Calculated properties

r2SCAN+D4 run on Y3Zr2N4 (space group P-3m1, no. 164) finished: ρ_calc = 6.17 g cm⁻³, energy above the convex hull of competing phases = 47 meV/atom, total density of states (TDOS) at EF = 0.22 per eV per atom
r²SCAN run on Ni5GaAl2 (space group Cmmm, no. 65), (110)-oriented surface, ISPIN = 1 finished: work function φ = 4.75 eV
r2SCANh run on Zn11GeMo12O48 (space group C2, no. 5) finished: calculated energy gap = 1.12 eV
LDA run on Heusler ScPd2Al (space group Fm-3m), neutral Pd vacancy finished: vacancy-induced change in total magnetic moment = 0.00 μB